Simulation summary

Calculations on the 121Sb Mössbauer spectrum of La8RhSb2 [C2/m] with DFT (r2SCAN) yield a Sb isomer shift relative to InSb of 1.28 mm/s, a Sb quadrupole coupling constant of 1.70 mm/s, a Vzz(Sb) of -3.87 ×10²¹ V/m² and an asymmetry parameter of the electric field gradient at Sb of 0.63.
Calculations on 121Sb Mössbauer spectroscopy of Cs2K2CdSb2 [R-3m] with r²SCAN+rVV10 yield a Sb isomer shift relative to InSb of 0.52 mm/s, a Sb quadrupole coupling constant of -6.90 mm/s, a Vzz(Sb) of 15.7 ×10²¹ V/m² and an asymmetry parameter of the electric field gradient at Sb of 0.00.
With DFT (r2SCAN), we obtain for 121Sb Mössbauer spectroscopy of PtSbP [P213] a Sb isomer shift relative to InSb of -0.18 mm/s, a Sb quadrupole coupling constant of -4.77 mm/s, a Vzz(Sb) of 10.9 ×10²¹ V/m² and an asymmetry parameter of the electric field gradient at Sb of 0.00.
Calculations on 121Sb Mössbauer spectroscopy of Y6Bi3Sb2Se [C2/m] with r²SCAN+rVV10 yield a Sb isomer shift relative to InSb of 1.58 mm/s, a Sb quadrupole coupling constant of -0.72 mm/s, a Vzz(Sb) of 1.64 ×10²¹ V/m² and an asymmetry parameter of the electric field gradient at Sb of 0.71.
Calculations on 121Sb Mössbauer spectroscopy of NaCl-type YSb with r²SCAN+rVV10 yield a Sb isomer shift relative to InSb of 1.48 mm/s and a Sb quadrupole coupling constant of 0.00 mm/s.
Calculations on the 121Sb Mössbauer spectrum of V12Al3Sb [Pmmm] with DFT (r2SCAN) yield a Sb isomer shift relative to InSb of 3.27 mm/s, a Sb quadrupole coupling constant of -0.90 mm/s, a Vzz(Sb) of 2.05 ×10²¹ V/m² and an asymmetry parameter of the electric field gradient at Sb of 0.71.
Calculations on 121Sb Mössbauer spectroscopy of TaSbO5 [C2/c] with DFT (r2SCAN) yield a Sb isomer shift relative to InSb of 9.11 mm/s, a Sb quadrupole coupling constant of -4.42 mm/s, a Vzz(Sb) of 10.1 ×10²¹ V/m² and an asymmetry parameter of the electric field gradient at Sb of 0.83.
With r²SCAN+rVV10, we obtain for 121Sb Mössbauer spectroscopy of SbO2H5Cl6 [C2/c] a Sb isomer shift relative to InSb of 4.70 mm/s, a Sb quadrupole coupling constant of 1.92 mm/s, a Vzz(Sb) of -4.39 ×10²¹ V/m² and an asymmetry parameter of the electric field gradient at Sb of 0.33.
With DFT (r2SCAN), we obtain for the 121Sb Mössbauer spectrum of V6PtSb [Pm-3] a Sb isomer shift relative to InSb of 3.29 mm/s, a Sb quadrupole coupling constant of -0.42 mm/s, a Vzz(Sb) of 0.96 ×10²¹ V/m² and an asymmetry parameter of the electric field gradient at Sb of 0.08.
Calculations on the 121Sb Mössbauer spectrum of Ba2Au3Ga4Sb [P-4m2] with DFT (r2SCAN) yield a Sb isomer shift relative to InSb of -1.58 mm/s, a Sb quadrupole coupling constant of 10.49 mm/s, a Vzz(Sb) of -23.9 ×10²¹ V/m² and an asymmetry parameter of the electric field gradient at Sb of 0.00.
With r²SCAN+rVV10, we obtain for 121Sb Mössbauer spectroscopy of Ni2SbTe [P-3m1] a Sb isomer shift relative to InSb of 0.16 mm/s, a Sb quadrupole coupling constant of -5.61 mm/s, a Vzz(Sb) of 12.8 ×10²¹ V/m² and an asymmetry parameter of the electric field gradient at Sb of 0.00.
With r²SCAN+rVV10, we obtain for 121Sb Mössbauer spectroscopy of BaIn2Sb2 [R-3m] a Sb isomer shift relative to InSb of 0.57 mm/s, a Sb quadrupole coupling constant of 6.02 mm/s, a Vzz(Sb) of -13.7 ×10²¹ V/m² and an asymmetry parameter of the electric field gradient at Sb of 0.00.
With r²SCAN+rVV10, we obtain for 121Sb Mössbauer spectroscopy of GeSb2Se4 [R-3m] a Sb isomer shift relative to InSb of -7.14 mm/s, a Sb quadrupole coupling constant of 0.62 mm/s, a Vzz(Sb) of -1.41 ×10²¹ V/m² and an asymmetry parameter of the electric field gradient at Sb of 0.00.
Calculations on the 121Sb Mössbauer spectrum of Na3Cr2SbTe6 [C2/m] with r²SCAN+rVV10 yield a Sb isomer shift relative to InSb of -6.84 mm/s, a Sb quadrupole coupling constant of -0.51 mm/s, a Vzz(Sb) of 1.17 ×10²¹ V/m² and an asymmetry parameter of the electric field gradient at Sb of 0.32.
With DFT (r2SCAN), we obtain for 121Sb Mössbauer spectroscopy of Ce6Mg23Sb [Fm-3m] a Sb isomer shift relative to InSb of 0.88 mm/s and a Sb quadrupole coupling constant of -0.01 mm/s.
With r²SCAN+rVV10, we obtain for 121Sb Mössbauer spectroscopy of Cs4ZnSb2 [R-3m] a Sb isomer shift relative to InSb of 0.64 mm/s, a Sb quadrupole coupling constant of -4.53 mm/s, a Vzz(Sb) of 10.3 ×10²¹ V/m² and an asymmetry parameter of the electric field gradient at Sb of 0.00.